First-principles data

* Si: silicon with 1 Al and 1 F added, in charge state +1, structure db3b70: PBEsol E − E_start 0.28 eV